DFT results

At the ωB97M-V//ωB97X-D3(BJ) level, the gas-phase ligand exchange WOCl4 + SiH2Cl2 → WH(O)Cl3 + SiHCl3 shows a Eckart tunneling factor at the highest transition state (100 °C) of 1, a Eckart tunneling factor at the highest transition state (200 °C) of 1, a Eckart tunneling factor at the highest transition state (300 °C) of 1 and a Eckart tunneling factor at the highest transition state (400 °C) of 1. According to r²SCAN+rVV10, Ru adatom on suspended graphene with a 5-7 tilt grain boundary (misorientation angle 21.8°) (adsorption minimum, periodically repeated 96-atom sheet) has a work function (on the atom's side) of 4.00 eV. According to r²SCAN-D4//ωB97X-D3(BJ), the gas-phase oxidative addition Ru(chd)(CO)2 + SiH2Cl2 → RuH(SiHCl2)(chd)(CO)2 (chd: 1,3-cyclohexadiene) (remark: the same calculation in ωB97M-V missed its lab check on transition metals' reaction enthalpies; a species has a lower, rearranged form; the bond is only partly broken in the product) has a reaction enthalpy at 298 K of -122.0 kJ/mol. At the PBEsol ΔSCF on r²SCAN+rVV10 geometries level, an Al atom (in C3H10AlN; bonded to H and N, and to Co and Si of the surface) of reacted AlH3(NMe3) (split into C3H11AlN (on Co and Si) and H (on Co)) on uncovered (111) face of CoSi2 with a terminal silicon–cobalt–silicon trilayer (surface coverage 0.91 nm⁻²) (remark: not checked against measurements; other products may be lower) shows a core-level Al 2p3/2 binding-energy shift (relative to Al bonded to 3 H and N in gaseous AlH3(NMe3), after adding the adsorbate-free surface's work function) of 0.03 eV. According to r²SCAN+rVV10, the reaction O-H* + HfCp2Cl2 → O-Hf(C5H5)2Cl* + HCl (HfCp2Cl2 = dichlorobis(cyclopentadienyl)hafnium) on a-Ta2O5 slab with 4.7 surface OH per nm² (cell footprint 1.27 nm²) (remark: one patch of a glass that a learned potential made; the slab has a lower form) has a H-Cl distance at the transition state (a bond that the reaction forms) of 1.71 Å, a Hf-O distance at the transition state (a bond that the reaction forms) of 2.07 Å, a O-H distance at the transition state (a bond that the reaction breaks) of 1.09 Å, a Hf-Cl distance at the transition state (a bond that the reaction breaks) of 3.55 Å, a lower bound on the transition state's imaginary frequency of 37 cm-1 and a zero-point correction to the transition-state energy (relative to the separated reactants) of -0.02 eV. At the rev-vdW-DF2 level, the reaction SiCl* + H* → HCl* + Si* on Si-terminated NbSi2(10-12) shows a Si-Cl distance in the transition state (breaking bond) of 2.76 Å, a Cl-H distance in the transition state (forming bond) of 1.40 Å, a magnitude of the transition state's imaginary frequency (rigid slab) of 80 cm-1, a net Bader charge on the adsorbate in the transition state of -0.25 e and a zero-point correction to the forward barrier of -0.05 eV. According to ωB97M-V//PBE0-D3(BJ), the gas-phase reaction [YH3]2 → 2 YH3 (remark: not checked against measurements) has a dissociation enthalpy at 298 K of 271.0 kJ/mol, a Gibbs energy of reaction at 298 K and 1 bar of 214 kJ/mol, a Gibbs energy of reaction at 500 K and 1 bar of 175 kJ/mol and a Gibbs energy of reaction at 700 K and 1 bar of 136 kJ/mol. According to rev-vdW-DF2//r²SCAN+rVV10, the removal of one surface atom as LaCl3(g) on hydroxylated (0001) face of hexagonal-phase La2O3 in a rearranged configuration with OH, after adsorbing 5.0 molecules of HCl per square nanometer (simulation cell with a 1.20 nm² cross-section parallel to the surface) (remark: not checked against measurements; a rebuilt layer, which a real surface needn't reach; an upper bound) has a removal energy (at the easiest site found, with any ligands taken from the surface) of 4.20 eV.